First-principles data

r²SCAN+rVV10 run on Br1 I2 Tl3 [No. 65] finished: formation enthalpy = -0.76 eV atom⁻¹
r²SCAN+rVV10 run on NaLi3I4 [Pmn21] finished: formation enthalpy = -1.36 eV atom⁻¹
r²SCAN+rVV10 run on AcSb2O4I [C2/m] finished: formation enthalpy = -2.02 eV atom⁻¹
r²SCAN+D4 run on Nb2 O7 Te1 [No. 5] finished: formation enthalpy = -2.34 eV atom⁻¹
r2SCAN run on ThTiGe3 (thorium titanium germanide) [No. 194] finished: formation enthalpy = -0.69 eV atom⁻¹
r²SCAN+rVV10 run on LiMgGaAs2 (lithium magnesium gallium arsenide) [No. 43] finished: formation enthalpy = -0.63 eV atom⁻¹
r²SCAN+rVV10 run on beta-SrCN2 finished: formation enthalpy = -1.01 eV atom⁻¹ [experiment: SrCN2 (phase not stated): formation enthalpy -72.5 kcal/mol (298 K)]
r2SCAN run on YTiSi (yttrium titanium silicide) [No. 129] finished: formation enthalpy = -0.74 eV atom⁻¹
r²SCAN+rVV10 run on CsP2 (cesium phosphide) [No. 63] finished: formation enthalpy = -0.49 eV atom⁻¹
r²SCAN+D4 run on Br1 Cu1 Ge1 Se2 [No. 11] finished: formation enthalpy = -0.33 eV atom⁻¹
r2SCAN run on intermetallic CaRh [No. 221] finished: formation enthalpy = -0.27 eV atom⁻¹
HSE06 run on CsH3 (cesium hydride) [No. 123] finished: formation enthalpy = 0.04 eV atom⁻¹